First-principles data

formula, space group, system, method, remark, result
zinc-blende SiGe, F-43m, "Sb on Si's site next to interstitial O, an ordered alloy, charge -1, atom: Ge with 3 Si at 2.37 to 2.39 Å, 1 Sb at 2.63 Å and 1 O at 2.93 Å, 2.6 Å from the defect", HSE06 ΔSCF on r2SCAN geometries, such values missed their lab check; one k-point can split like atoms by about 0.3 eV, ΔEB(Ge 2p) relative to the perfect crystal -0.20 eV
Al(CH3)2Cl(ads) → Al(CH3)2(ads) + Cl(ads) over Cl-precovered (6.6 per nm²) Al/Co-terminated CoAl(110), -, cell cross-section 0.91 nm^2, rev-vdW-DF2, "this method missed its lab check on clean surfaces' barriers; the program warned about an electronic state; the layer rearranges into a higher form than its reference, and a lower one may exist; any barrier to entering the layer is left out; no saddle, and the path may rise further", "apparent barrier along the proposed path, referenced to the gas-phase reactant 0.15 eV"
an O vacancy near the interface of amorphous ZrO2 on amorphous Al2O3, -, "0.6 Å into the amorphous ZrO2 from interface 1, total charge 0, reaction: the O vacancy + H2 → 2 H on its cations", RPBE, "one path at one site in one model; the H2 is bound to the site; an end point may not be fully relaxed; more than one step, with one saddle converged; not checked against measurements", ΔETS vs. neutral site + H2(g) 0.88 eV
atomic O adsorbed on Rh(100), -, -, rev-vdW-DF2, this method missed its lab check, formation energy referenced to gas-phase H2O and H2 0.24 eV
wurtzite GaN with Be on 25% of the cation sites and Zr on 25% of the cation sites, -, "stress-free, one quasi-random Ga24Be12Zr12N48 cell, single domain", r2SCAN+rVV10, this method missed its lab check, "d33 9.9 pm/V; d31 -3.8 pm/V; d15 -1.4 pm/V; piezoelectric strain coefficient d33,f of a laterally clamped film, along c 6.51 pm/V"
fourth intermediate in the aqueous cleavage of the Si-O bond of Si(NH2)2(OH)-OSiH3 (a cluster model of silicon oxynitride) by water (helped by NH3), -, "3 further explicit waters, etchant at 1 mol/L, associative path; at this point: adduct", ωB97M-V/SMD//B3LYP-D4, -, Si-O WBO (bond to leaving group) 0.66; intrinsic atomic orbital partial charge on the central silicon atom 1.84 e; partial charge on the leaving oxygen from intrinsic atomic orbital analysis -1.02 e
amorphous InZnO_x (In/Zn = 2/1), -, "In atom (bonded to 6 O; 3.29 Å from the defect) at interstitial H (charge -1; as H on metal; nearest metals Zn at 1.7 Å, In at 2.0 Å, Zn at 2.5 Å, In at 3.1 Å and In at 3.3 Å)", r²SCAN, "not checked against measurements; a learned potential made the glass; usually not the lowest form at this charge; includes a lasting rearrangement of the glass; without the cell's charged background, about 0.2 eV higher per unit of positive charge; with the core hole its sign may differ", initial-state In 1s core-level binding energy shift relative to the In average in the defect-free film 0.12 eV; change in the atom's initial-state In 1s binding energy on introducing the defect -0.09 eV
H-terminated Ge(111) with one H per top-layer Ge atom, -, "reaction Ge-H* + ZnEt2 → Ge-ZnEt* + C2H6 (ligand exchange on a hydrogen-ended surface), periodic surface cell, 1.25 nm²", transition-state theory on r2SCAN+rVV10, not checked against measurements, log10 of the rate coefficient in s⁻¹ for crossing the barrier out of the adsorbed state at 300 °C 3.9; log10 of the rate coefficient in s⁻¹ for crossing the barrier out of the adsorbed state at 400 °C 5.2
"O-deficient, Gd-doped monoclinic HfO2 (P21/c), 6.25% of cation sites holding Gd and 1.56% of O sites empty for charge neutrality", -, "epitaxially strained to the (111) plane of the polar phase at -2% biaxial strain, in its own lowest-energy orientation, single Hf30Gd2O63 SQS", HSE06 on r2SCAN+rVV10 geometries, not checked against measurements; the monoclinic phase is strongly distorted, ΔE vs. polar Pca21 film -28.0 meV per formula unit
SiO2/Si(111) stack, -, O atom (bonded to 1 H at 0.96 Å and 1 Si at 1.61 Å with an angle of 115°; 3.1 Å from the defect's centre; 4.5 Å into the amorphous SiO2 from the interface) at a Si dangling bond (backed by two O and one Si) with added F (charge 0; 1.6 Å into the amorphous SiO2 from the interface) in a stack, HSE06 ΔSCF, atoms' shifts narrowly missed their lab check; one small model of the interface, O 1s binding energy shift relative to the average inside the defect-free amorphous SiO2 -0.03 eV
NbH2F3 + H2 → NbH3F2 + HF (gas-phase protonolysis), -, -, r2SCAN-D4//ωB97X-D3(BJ), the same calculation in ωB97M-V missed its lab check on transition metals' reaction enthalpies, heat of reaction ΔH at 298 K 138.5 kJ/mol
tungsten adatom on silver (100), -, -, transition-state theory on PBEsol with r2SCAN+rVV10's prefactor, "the same calculation in r2SCAN+rVV10 missed its lab check on barriers; the prefactor is assumed, and may be tenfold off", "site-exchange rate per path with a top-layer atom, 25 °C 180000 s⁻¹; site-exchange rate per path with a top-layer atom, 100 °C 4.9e+06 s⁻¹; site-exchange rate per path with a top-layer atom, 250 °C 2.1e+08 s⁻¹; site-exchange rate per path with a top-layer atom, 400 °C 1.6e+09 s⁻¹"